Calculated properties

We ran rev-vdW-DF2 on a neighbouring Mn_W + O_Se defect pair in a free-standing 2H-WSe₂ monolayer (remark: its spin or shape changed in this method; not checked against measurements) and found that its binding energy (positive if they attract) (between neutral defects) is -0.08 eV.
We ran rev-vdW-DF2 on P on N's site beside a vacancy of N in free-standing monolayer h-BN (remark: depends on the cell's size; not checked against measurements) and found that its binding energy (positive if they attract) (between neutral defects) is 1.15 eV.